DFT results

Crystal, Symmetry, Method, Magnetic moment [μB/atom]
KNbN2, R-3m, r2SCAN+rVV10, 0.00
Ni3GaAl4Si, P3m1, DFT-r2SCAN, 0.00
Nb2CBr2, R-3m, r2SCAN+rVV10, 0.00
Ca5Si2N6, C2/m, DFT-r2SCAN, 0.00
KCuH2, I4/mcm, DFT-r2SCAN, 0.00
LuBi2AuO4, P4/mmm, DFT-r2SCAN, 0.00
YCuZn2O4, P-3m1, DFT-r2SCAN, 0.00
BaGe2, P-3m1, DFT-r2SCAN, 0.00
TlBiF4, Immm, r2SCAN+rVV10, 0.00
LiAlS2, I-42d, DFT-HSE06, 0.00
IrPtBeB2, P4/nmm, DFT-r2SCAN, 0.00
CuTiS2, P63mc, r2SCAN+rVV10, 0.00
LiTi2In2, I4/mmm, DFT-PBE, 0.00
NaSrAu2P2, P-3m1, DFT-PBEsol, 0.00
RbCuS, Pnma, r2SCAN+rVV10, 0.00
Ba2P7Cl, P21/m, r2SCAN+rVV10, 0.00
In2AlAsSe3, P3m1, HSE06+D3, 0.00
Sr4Se3S, R-3m, r2SCAN+rVV10, 0.00
TiTcH3, P4/nmm, DFT-r2SCAN, 0.00
LiCaGe, Pnma, DFT-r2SCAN, 0.00
ScTi2N3, Immm, DFT-r2SCAN, 0.00
Al(N3)Cl2, C2/m, r2SCAN+rVV10, 0.00
α-NaOH, Cmcm, HSE06+D3, 0.00
Cs3AuO, R3c, r2SCAN+rVV10, 0.00